According to r2SCAN+rVV10, Ba2PdBi6 [P-3m1] has a principal EFG component Vzz at the Ba site of 2.82 ×10²¹ V/m², an EFG asymmetry parameter η at the Ba site of 0.00, a magnitude of the Ba quadrupole coupling constant of 16.1 MHz, a frequency of the uppermost Ba NQR line of 8.06 MHz, a principal EFG component Vzz at the Pd site of -1.42 ×10²¹ V/m² and an EFG asymmetry parameter η at the Pd site of 0.00.
According to r2SCAN, NiAs-type MgSe has a principal EFG component Vzz at the Mg site of -0.22 ×10²¹ V/m², an EFG asymmetry parameter η at the Mg site of 0.00, a magnitude of the Mg quadrupole coupling constant of 1.08 MHz, a frequency of the uppermost Mg NQR line of 0.325 MHz, a principal EFG component Vzz at the Se site of 0.97 ×10²¹ V/m² and an EFG asymmetry parameter η at the Se site of 0.00.
According to r2SCAN, LaAu₂Al₄ [Pnma] has a principal EFG component Vzz at the La site of 7.55 ×10²¹ V/m², an EFG asymmetry parameter η at the La site of 0.71, a magnitude of the La quadrupole coupling constant of 37.6 MHz and a frequency of the uppermost La NQR line of 7.62 MHz.
At the r2SCAN level, UMn2Si2 [I4/mmm] shows a principal EFG component Vzz at the Mn site of -1.11 ×10²¹ V/m², an EFG asymmetry parameter η at the Mn site of 0.24, a magnitude of the Mn quadrupole coupling constant of 8.84 MHz, a frequency of the uppermost Mn NQR line of 2.62 MHz, a principal EFG component Vzz at the Si site of 1.85 ×10²¹ V/m² and an EFG asymmetry parameter η at the Si site of 0.00.
According to r2SCAN+U, Lu₂CuGe₄O₁₂ [P-1] has a principal EFG component Vzz at the Lu site of -17.5 ×10²¹ V/m², an EFG asymmetry parameter η at the Lu site of 0.63, a magnitude of the Lu quadrupole coupling constant of 1480 MHz, a frequency of the uppermost Lu NQR line of 304 MHz, a principal EFG component Vzz at the Cu site of -15.3 ×10²¹ V/m² and an EFG asymmetry parameter η at the Cu site of 0.01.
According to r2SCAN+rVV10, Na₃Mn₄Te₆ [C2/m] has a principal EFG component Vzz at the Mn site of -1.67 ×10²¹ V/m², an EFG asymmetry parameter η at the Mn site of 0.73, a magnitude of the Mn quadrupole coupling constant of 13.4 MHz and a frequency of the uppermost Mn NQR line of 3.69 MHz.
At the r2SCAN level, Y₆GaP₂Se₃ [C2/m] shows a principal EFG component Vzz at the Ga site of 6.68 ×10²¹ V/m², an EFG asymmetry parameter η at the Ga site of 0.23, a magnitude of the Ga quadrupole coupling constant of 27.6 MHz, a frequency of the uppermost Ga NQR line of 13.9 MHz, a principal EFG component Vzz at the P site of 0.60 ×10²¹ V/m² and an EFG asymmetry parameter η at the P site of 0.02.
According to r2SCAN+U, ZnFeTi(PO₄)₃ [R3c] has a principal EFG component Vzz at the Zn site of -2.29 ×10²¹ V/m², an EFG asymmetry parameter η at the Zn site of 0.00, a magnitude of the Zn quadrupole coupling constant of 6.75 MHz, a frequency of the uppermost Zn NQR line of 2.03 MHz, a principal EFG component Vzz at the Fe site of 1.60 ×10²¹ V/m² and an EFG asymmetry parameter η at the Fe site of 0.00.
According to r2SCAN, Ti₁₀FeAs₅ [I422] has a principal EFG component Vzz at the Fe site of 4.08 ×10²¹ V/m² and an EFG asymmetry parameter η at the Fe site of 0.08.
According to r2SCAN, MgMn₂RuC [P4/mmm] has a principal EFG component Vzz at the Mg site of 0.65 ×10²¹ V/m², an EFG asymmetry parameter η at the Mg site of 0.00, a magnitude of the Mg quadrupole coupling constant of 3.11 MHz, a frequency of the uppermost Mg NQR line of 0.933 MHz, a principal EFG component Vzz at the Mn site of -8.83 ×10²¹ V/m² and an EFG asymmetry parameter η at the Mn site of 0.70.
At the r2SCAN+U level, CoSnO₃ [R3c] shows a principal EFG component Vzz at the O site of 6.54 ×10²¹ V/m², an EFG asymmetry parameter η at the O site of 0.59, a magnitude of the O quadrupole coupling constant of 4.05 MHz and a frequency of the uppermost O NQR line of 1.15 MHz.
At the r2SCAN+rVV10 level, CsHgPaCl₆ [P-31c] shows a principal EFG component Vzz at the Cl site of 3.43 ×10²¹ V/m², an EFG asymmetry parameter η at the Cl site of 0.84, a magnitude of the Cl quadrupole coupling constant of 6.77 MHz and a frequency of the uppermost Cl NQR line of 3.76 MHz.